Computed values

* I2N2Sr2Ti [I4/mmm, tetragonal], at 10 GPa: DFT (LDA) (remark: doubtful: the gap is so narrow that the bands may be inverted) effective mass of electrons 0.49 m0
* CaO6PbSn2 [I-42m, tetragonal]: PBE+D3 effective mass of electrons 0.38 m0
* MgSe4Zn3 [P3m1, trigonal]: GLLB-SC effective mass of electrons 0.14 m0
* In2O3 [R-3], +1.8% shear strain between [0001] and [11-20]: DFT-PBEsol effective mass of electrons 0.18 m0 [measured: unstrained In2O3 (cubic, Ia-3): electron mass 0.3 m_e]
* TlSe-type InKS2: DFT-r2SCAN effective mass of electrons 0.31 m0
* MgO6Sn2Zn [R3, rhombohedral]: DFT-PBEsol effective mass of electrons 0.23 m0
* GaAl2Sb3 [Imm2], +2% uniaxial strain along [010]: DFT-r2SCAN effective mass of electrons 0.17 m0
* LiGe2N3 [Cmc21]: SCAN effective mass of electrons 0.31 m0
* HfO4Sn [Cmmm, orthorhombic], +1.6% biaxial strain in the (100) plane: GLLB-SC effective mass of electrons 0.36 m0
* F6K5Li [P-3m1, trigonal]: DFT-PBEsol effective mass of electrons 0.56 m0
* GeO6SiZr [P2, monoclinic]: SCAN effective mass of electrons 0.69 m0
* wurtzite GaN [P63mc], +2% biaxial strain in the (0001) plane: GLLB-SC effective mass of electrons 0.18 m0 [measured: unstrained GaN (P63mc): electron mass 0.2 m_e]
* IrP2 [P21/c, monoclinic]: DFT-r2SCAN effective mass of electrons 0.81 m0
* AlP2Sc [P3m1, trigonal], on the lattice of GaAlP2: DFT-PBE effective mass of electrons 0.72 m0
* MgO4Zn3 [P3m1, trigonal]: PBE+D3(BJ) effective mass of electrons 0.21 m0
* monoclinic AlNbO4 [C2/m], -0.5% uniaxial strain along [100]: DFT-PBE (remark: doubtful) effective mass of electrons 1.38 m0
* As2Ga5P3 [R3m, rhombohedral]: DFT-PBE effective mass of electrons 0.06 m0
* ZrPCl [P-4m2], at 2 GPa: TPSS effective mass of electrons 0.23 m0
* Hg2Li3O6Sb [C2/m, monoclinic]: DFT (LDA) effective mass of electrons 0.31 m0
* GeO7Sc2Si [Cm, monoclinic]: DFT (LDA) effective mass of electrons 2.19 m0
* Li2CaSiO4 [I-42m]: SCAN effective mass of electrons 0.50 m0
* Al4SSeTe2 [P3m1, trigonal]: PBEsol+D3(BJ) effective mass of electrons 0.43 m0
* cubic BH4K [F-43m, cubic], +2% uniaxial strain along [110], other dimensions held: DFT-r2SCAN (remark: doubtful) effective mass of electrons 0.66 m0
* α-ZrNCl [Pmmn]: LDA (VWN) (remark: doubtful) effective mass of electrons 0.49 m0
* alpha-CsI3Pb: DFT-r2SCAN effective mass of electrons 0.18 m0
* AgLiNbO6Ta [R3, rhombohedral]: vdW-DF-cx effective mass of electrons 1.15 m0
* Ca2O6SnZr [P4/mmm, tetragonal]: DFT-PBEsol effective mass of electrons 0.36 m0
* Al2Cl8KRb [Cmmm, orthorhombic]: r2SCAN+rVV10 effective mass of electrons 0.53 m0
* Cs2Tl2Br3Cl3 [Fmm2], +1.6% uniaxial strain along [010]: DFT-PBEsol effective mass of electrons 0.23 m0
* Nb2O5 [Pbam, orthorhombic], +1% uniaxial strain along [010], other dimensions held: revTPSS effective mass of electrons 0.98 m0 [measured: unstrained Nb2O5 (phase not stated): electron mass 3 m_e (density-of-states)]
* AlO8ScTa2 [P2, monoclinic]: DFT-PBEsol effective mass of electrons 1.82 m0
* Lu2S3 [R-3c, rhombohedral]: DFT-PBEsol (remark: doubtful) effective mass of electrons 0.86 m0